| formula | symmetry | system | theory | remark | result | experiment |
|---|---|---|---|---|---|---|
| Sr2LaSbO6 | P21/c | - | r²SCAN | - | static permittivity 17.8 | Sr2LaSbO6 (cubic): static permittivity = 13.6 (at 1 MHz) |
| SrSbO2Cl | #63 | at 600 K | r²SCAN | - | frequency below which heat is carried (50%) 69 cm-1; frequency below which heat is carried (90%) 400 cm-1 | - |
| InGa2N3 | Cc | holes | r²SCAN+SOC | The undoped crystal's own electrons and holes change the coefficient by 10 μV/K or more up to 10¹⁸ per cm³ at 900 K, and the second set's often at heavier doping and lower temperature too. Those values hang on the gap, and on giving electrons and holes the same relaxation time. r2SCAN usually makes a gap too narrow. HSE06 gives these bands a gap of 1.92 eV | Seebeck coefficient at 600 K (doping 1e+18 per cm³) 721 μV/K; Seebeck coefficient at 600 K (doping 1e+19 per cm³) 523 μV/K; Seebeck coefficient at 600 K (doping 1e+20 per cm³) 327 μV/K; Seebeck coefficient at 600 K (doping 1e+21 per cm³) 147 μV/K | - |
| Ga2Se2S | Cc | electrons | HSE06+SOC | - | Seebeck coefficient at 600 K (doping 1e+18 per cm³) -393 μV/K; Seebeck coefficient at 600 K (doping 1e+19 per cm³) -204 μV/K; Seebeck coefficient at 600 K (doping 1e+20 per cm³) -71 μV/K | - |